Relaxed structures from a DFT study of the etch step (*Si)Si(OH)3 + H2O(g) → *SiH + Si(OH)4(g) (H2O breaking the last Si-Si back bond; once the site has reacted with 2 H2O) on Si(110), with one H on each top Si atom

They can include metastable forms, forms that only their symmetry keeps from distorting, and reference structures, such as a clean host or a free molecule. Many lattices were held, and may come from another functional. Learned potentials proposed many of the starting structures, and made any amorphous part.

A slab (30 H, 4 O and 60 Si atoms), relaxed in r2SCAN+rVV10 with the first 24 atoms held:
94
Lattice="11.531 0 0 0 10.8715 0 0 0 27.5" pbc="T T F"
H 0 0.874 6
H 3.844 0.874 6
H 7.687 0.874 6
H 1.922 3.203 6
H 5.766 3.203 6
H 9.609 3.203 6
H 0 6.309 6
H 3.844 6.309 6
H 7.687 6.309 6
H 1.922 8.639 6
H 5.766 8.639 6
H 9.609 8.639 6
Si 0 0 7.214
Si 3.844 0 7.214
Si 7.687 0 7.214
Si 1.922 4.077 7.214
Si 5.766 4.077 7.214
Si 9.609 4.077 7.214
Si 0 5.436 7.214
Si 3.844 5.436 7.214
Si 7.687 5.436 7.214
Si 1.922 9.513 7.214
Si 5.766 9.513 7.214
Si 9.609 9.513 7.214
Si 0.001 1.367 9.12
Si 3.846 1.359 9.126
Si 7.686 1.359 9.126
Si 1.926 2.719 9.124
Si 5.766 2.718 9.121
Si 9.606 2.719 9.126
Si 0 6.794 9.123
Si 3.845 6.793 9.134
Si 7.687 6.794 9.132
Si 1.921 8.15 9.124
Si 5.765 8.151 9.126
Si 9.611 8.15 9.123
Si 0.001 0.008 11.033
Si 1.927 4.083 11.037
Si 5.766 4.077 11.036
Si 9.606 4.083 11.04
Si 0.001 5.434 11.039
Si 1.916 9.515 11.034
Si 5.764 9.505 11.047
Si 9.618 9.517 11.032
Si 3.842 10.862 11.038
Si 7.689 10.861 11.038
Si 3.847 5.439 11.061
Si 7.684 5.438 11.057
Si 0.001 1.379 12.942
Si 1.934 2.718 12.944
Si 5.763 2.683 12.919
Si 9.618 8.159 12.946
Si 3.84 1.342 12.956
Si 7.692 1.35 12.953
Si 9.602 2.721 12.951
Si 0.002 6.791 12.957
Si 3.839 6.8 12.985
Si 7.693 6.806 12.974
Si 1.917 8.16 12.951
Si 5.764 8.157 12.978
H 5.765 3.538 14.135
Si 0.001 0.02 14.845
Si 1.909 4.065 14.857
Si 9.627 4.071 14.866
Si 0.004 5.402 14.853
Si 1.904 9.53 14.858
Si 5.758 9.528 14.887
Si 9.632 9.529 14.854
Si 7.697 10.847 14.857
Si 3.829 10.862 14.877
Si 3.62 5.634 15.018
Si 7.916 5.64 14.997
H 6.661 5.01 15.442
H 4.885 5.027 15.472
H 3.216 6.638 16.042
H 8.306 6.644 16.029
H 7.747 0.843 16.08
H 3.803 0.865 16.086
H 11.523 0.883 16.065
H 1.869 3.177 16.061
H 9.633 3.207 16.086
H 0.015 6.259 16.078
H 5.767 8.64 16.091
H 1.863 8.684 16.087
H 9.666 8.686 16.084
H 6.556 2.166 16.72
O 5.764 2.715 16.728
H 3.265 3.241 17.685
H 5.903 5.708 17.756
Si 5.442 3.548 18.094
O 3.852 3.908 18.052
O 6.231 4.962 18.265
O 5.919 2.598 19.327
H 6.051 3.022 20.178

A slab (30 H, 4 O and 60 Si atoms), relaxed in r2SCAN+rVV10 with the first 24 atoms held:
94
Lattice="11.531 0 0 0 10.8715 0 0 0 27.5" pbc="T T F"
H 0 0.874 6
H 3.844 0.874 6
H 7.687 0.874 6
H 1.922 3.203 6
H 5.766 3.203 6
H 9.609 3.203 6
H 0 6.309 6
H 3.844 6.309 6
H 7.687 6.309 6
H 1.922 8.639 6
H 5.766 8.639 6
H 9.609 8.639 6
Si 0 0 7.214
Si 3.844 0 7.214
Si 7.687 0 7.214
Si 1.922 4.077 7.214
Si 5.766 4.077 7.214
Si 9.609 4.077 7.214
Si 0 5.436 7.214
Si 3.844 5.436 7.214
Si 7.687 5.436 7.214
Si 1.922 9.513 7.214
Si 5.766 9.513 7.214
Si 9.609 9.513 7.214
Si 0.012 1.393 9.097
Si 3.857 1.364 9.132
Si 7.67 1.369 9.126
Si 1.944 2.72 9.119
Si 9.598 2.709 9.111
Si 0.002 6.79 9.113
Si 3.854 6.773 9.145
Si 7.669 6.784 9.121
Si 1.929 8.142 9.117
Si 9.604 8.144 9.108
Si 5.758 8.155 9.127
Si 5.763 2.744 9.2
Si 9.629 9.591 10.95
Si 7.673 0.018 11.043
Si 0.014 0.057 11.004
Si 9.594 4.056 11.024
Si 0.008 5.373 10.983
Si 7.676 5.415 11.033
Si 1.908 9.545 10.996
Si 5.753 9.531 11.034
Si 3.835 0.015 11.055
Si 1.942 4.044 11.056
Si 3.853 5.412 11.081
Si 5.763 4.038 11.233
Si -0.001 6.771 12.827
Si 7.765 6.93 12.802
Si 9.698 8.187 12.775
Si 9.583 2.705 12.949
Si 3.83 6.843 12.934
Si 1.887 8.145 12.859
Si 5.78 8.173 12.938
Si 3.822 1.293 13.041
Si 7.695 1.299 13.021
Si 11.526 1.383 12.951
Si 1.932 2.722 13.012
Si 5.753 2.63 13.245
H 6.484 4.93 14.371
Si 7.76 5.611 14.674
Si 9.692 9.384 14.738
Si 9.55 4.136 14.802
Si 11.444 5.487 14.761
Si 1.838 9.428 14.796
Si 11.516 10.836 14.809
Si 1.815 4.159 14.878
Si 5.808 9.459 14.901
Si 3.793 10.672 14.879
Si 7.805 10.711 14.869
Si 3.483 5.798 14.996
H 4.795 5.369 15.526
Si 5.58 2.866 15.676
H 7.592 6.388 15.938
H 9.745 8.466 15.917
H 11.439 6.377 15.962
H 3.027 6.841 15.954
H 1.716 8.58 16.015
H 8.213 0.561 16.102
H 11.491 0.783 16.062
O 4.01 3.061 16.115
H 9.519 3.34 16.068
H 1.573 3.383 16.125
H 5.796 8.518 16.064
H 3.605 0.518 16.175
O 6.024 1.406 16.236
H 3.614 2.23 16.412
O 6.493 3.877 16.623
H 6.176 4.781 16.719
H 6.628 1.435 17.019
H 7.542 2.895 17.969
H 8.587 1.782 18.153
O 7.66 1.992 18.308

A slab (30 H, 4 O and 60 Si atoms), relaxed in r2SCAN+rVV10 with the first 24 atoms held:
94
Lattice="11.531 0 0 0 10.8715 0 0 0 27.5" pbc="T T F"
H 0 0.874 6
H 3.844 0.874 6
H 7.687 0.874 6
H 1.922 3.203 6
H 5.766 3.203 6
H 9.609 3.203 6
H 0 6.309 6
H 3.844 6.309 6
H 7.687 6.309 6
H 1.922 8.639 6
H 5.766 8.639 6
H 9.609 8.639 6
Si 0 0 7.214
Si 3.844 0 7.214
Si 7.687 0 7.214
Si 1.922 4.077 7.214
Si 5.766 4.077 7.214
Si 9.609 4.077 7.214
Si 0 5.436 7.214
Si 3.844 5.436 7.214
Si 7.687 5.436 7.214
Si 1.922 9.513 7.214
Si 5.766 9.513 7.214
Si 9.609 9.513 7.214
Si 0.011 1.391 9.097
Si 3.857 1.365 9.131
Si 7.671 1.366 9.132
Si 1.942 2.719 9.116
Si 9.598 2.708 9.11
Si 0 6.789 9.115
Si 3.855 6.776 9.143
Si 7.67 6.785 9.121
Si 1.928 8.142 9.116
Si 9.603 8.146 9.111
Si 5.759 8.156 9.126
Si 5.765 2.743 9.2
Si 0.014 0.056 11.005
Si 1.942 4.047 11.047
Si 9.592 4.055 11.022
Si 0.004 5.373 10.988
Si 7.677 5.417 11.034
Si 1.909 9.543 10.995
Si 5.754 9.533 11.033
Si 9.631 9.587 10.959
Si 3.836 0.013 11.051
Si 7.675 0.018 11.055
Si 3.852 5.414 11.077
Si 5.762 4.044 11.229
Si 0.002 6.771 12.835
Si 7.761 6.935 12.8
Si 9.697 8.192 12.794
Si 11.528 1.384 12.949
Si 9.58 2.703 12.947
Si 3.829 6.834 12.934
Si 1.89 8.14 12.854
Si 5.77 8.17 12.931
Si 3.819 1.287 13.036
Si 7.688 1.297 13.042
Si 1.936 2.72 12.994
Si 5.744 2.637 13.237
H 6.514 4.931 14.448
Si 7.774 5.655 14.696
Si 9.572 4.169 14.772
Si 11.488 5.485 14.776
Si 1.834 9.422 14.785
Si 9.687 9.401 14.756
Si 11.522 10.84 14.807
Si 1.86 4.153 14.86
Si 5.787 9.447 14.898
Si 3.776 10.682 14.887
Si 7.783 10.71 14.903
Si 3.545 5.777 15.002
H 4.868 5.375 15.52
Si 5.628 2.855 15.673
H 9.761 8.479 15.931
O 5.91 1.285 16.032
H 9.504 3.366 16.045
H 7.672 6.435 15.959
H 11.476 6.368 15.981
H 3.046 6.809 15.951
H 1.708 8.571 16.003
H 11.529 0.794 16.055
H 1.659 3.338 16.091
H 5.771 8.496 16.053
H 3.516 0.563 16.153
H 8.162 0.559 16.153
O 4.172 3.191 16.352
H 7.597 3.624 16.435
H 3.648 2.391 16.492
O 6.656 3.719 16.638
H 6.11 1.164 16.993
H 6.542 2.511 18.453
O 6.433 1.57 18.663
H 7.291 1.281 18.989

A slab (30 H, 4 O and 60 Si atoms), relaxed in r2SCAN+rVV10 with the first 24 atoms held:
94
Lattice="11.531 0 0 0 10.8715 0 0 0 27.5" pbc="T T F"
H 0 0.874 6
H 3.844 0.874 6
H 7.687 0.874 6
H 1.922 3.203 6
H 5.766 3.203 6
H 9.609 3.203 6
H 0 6.309 6
H 3.844 6.309 6
H 7.687 6.309 6
H 1.922 8.639 6
H 5.766 8.639 6
H 9.609 8.639 6
Si 0 0 7.214
Si 3.844 0 7.214
Si 7.687 0 7.214
Si 1.922 4.077 7.214
Si 5.766 4.077 7.214
Si 9.609 4.077 7.214
Si 0 5.436 7.214
Si 3.844 5.436 7.214
Si 7.687 5.436 7.214
Si 1.922 9.513 7.214
Si 5.766 9.513 7.214
Si 9.609 9.513 7.214
Si 0.012 1.392 9.097
Si 3.856 1.368 9.13
Si 7.67 1.372 9.121
Si 1.942 2.722 9.122
Si 9.6 2.709 9.109
Si 0.003 6.789 9.113
Si 3.855 6.77 9.148
Si 7.669 6.784 9.121
Si 1.93 8.142 9.119
Si 9.605 8.143 9.11
Si 5.757 8.153 9.123
Si 5.763 2.746 9.206
Si 7.675 0.016 11.03
Si 0.014 0.06 11.007
Si 9.595 4.054 11.022
Si 0.006 5.375 10.985
Si 7.678 5.411 11.031
Si 1.907 9.546 10.998
Si 5.752 9.537 11.021
Si 9.63 9.59 10.954
Si 3.833 0.019 11.05
Si 1.94 4.044 11.062
Si 3.855 5.407 11.087
Si 5.766 4.032 11.252
Si 11.523 6.772 12.83
Si 7.767 6.929 12.795
Si 9.696 8.198 12.791
Si 9.585 2.71 12.948
Si 3.829 6.843 12.934
Si 1.882 8.144 12.86
Si 5.781 8.165 12.91
Si 3.82 1.295 13.038
Si 7.707 1.287 13.007
Si 11.528 1.39 12.951
Si 1.934 2.73 13.024
Si 5.768 2.602 13.273
H 6.479 4.923 14.389
Si 7.767 5.604 14.66
Si 9.551 4.122 14.812
Si 11.434 5.489 14.763
Si 1.811 9.424 14.801
Si 9.697 9.395 14.761
Si 3.78 10.639 14.839
Si 11.512 10.86 14.819
Si 1.818 4.181 14.883
Si 5.816 9.443 14.866
Si 7.808 10.717 14.863
Si 3.47 5.843 15.016
H 4.765 5.491 15.638
Si 5.605 2.834 15.72
H 7.59 6.373 15.93
H 2.929 6.91 15.9
H 9.749 8.476 15.937
O 3.995 3.028 15.965
H 11.426 6.384 15.96
H 5.798 8.51 16.036
H 1.688 8.596 16.031
H 3.644 0.497 16.141
H 8.126 0.635 16.076
H 11.499 0.807 16.068
H 9.51 3.327 16.074
H 1.586 3.423 16.144
H 5.263 0.814 16.533
O 6 1.44 16.49
H 6.346 4.793 16.584
O 6.497 3.846 16.659
H 3.683 2.95 16.874
H 7.8 2.965 17.905
H 7.925 1.502 18.226
O 8.364 2.343 18.384

A slab (30 H, 4 O and 60 Si atoms), relaxed in r2SCAN+rVV10 with the first 24 atoms held:
94
Lattice="11.531 0 0 0 10.8715 0 0 0 27.5" pbc="T T F"
H 0 0.874 6
H 3.844 0.874 6
H 7.687 0.874 6
H 1.922 3.203 6
H 5.766 3.203 6
H 9.609 3.203 6
H 0 6.309 6
H 3.844 6.309 6
H 7.687 6.309 6
H 1.922 8.639 6
H 5.766 8.639 6
H 9.609 8.639 6
Si 0 0 7.214
Si 3.844 0 7.214
Si 7.687 0 7.214
Si 1.922 4.077 7.214
Si 5.766 4.077 7.214
Si 9.609 4.077 7.214
Si 0 5.436 7.214
Si 3.844 5.436 7.214
Si 7.687 5.436 7.214
Si 1.922 9.513 7.214
Si 5.766 9.513 7.214
Si 9.609 9.513 7.214
Si 0.011 1.393 9.097
Si 3.856 1.364 9.132
Si 7.669 1.369 9.126
Si 1.943 2.72 9.119
Si 9.598 2.709 9.11
Si 0.002 6.79 9.113
Si 3.854 6.774 9.145
Si 7.669 6.784 9.121
Si 1.928 8.142 9.117
Si 9.603 8.144 9.108
Si 5.758 8.155 9.127
Si 5.763 2.744 9.2
Si 7.672 0.017 11.042
Si 0.013 0.056 11.004
Si 9.593 4.057 11.023
Si 0.007 5.373 10.983
Si 7.676 5.415 11.034
Si 1.908 9.544 10.996
Si 5.752 9.531 11.034
Si 9.628 9.59 10.951
Si 3.834 0.014 11.054
Si 1.941 4.045 11.056
Si 3.853 5.412 11.081
Si 5.762 4.038 11.232
Si 11.529 6.771 12.827
Si 7.763 6.929 12.803
Si 9.697 8.187 12.777
Si 11.526 1.383 12.949
Si 9.582 2.705 12.948
Si 3.829 6.842 12.933
Si 1.886 8.144 12.857
Si 5.778 8.173 12.939
Si 3.82 1.293 13.039
Si 7.694 1.3 13.019
Si 1.931 2.723 13.011
Si 5.752 2.63 13.243
H 6.486 4.922 14.369
Si 7.759 5.607 14.673
Si 9.69 9.387 14.739
Si 9.551 4.135 14.8
Si 11.443 5.486 14.76
Si 1.836 9.427 14.794
Si 11.516 10.837 14.808
Si 1.814 4.159 14.877
Si 5.807 9.461 14.9
Si 3.79 10.672 14.878
Si 7.803 10.714 14.867
Si 3.483 5.796 14.996
H 4.796 5.365 15.523
Si 5.579 2.864 15.675
H 7.585 6.381 15.938
H 9.741 8.472 15.921
H 11.438 6.375 15.962
H 3.029 6.84 15.954
H 1.715 8.581 16.014
H 8.211 0.57 16.097
H 11.496 0.785 16.061
O 4.01 3.063 16.118
H 9.52 3.338 16.066
H 1.57 3.382 16.124
H 5.796 8.522 16.065
H 3.599 0.518 16.173
O 6.016 1.401 16.23
H 3.611 2.231 16.409
O 6.498 3.867 16.622
H 6.194 4.776 16.714
H 6.61 1.423 17.02
H 7.535 2.875 17.974
H 8.558 1.746 18.182
O 7.633 1.972 18.32
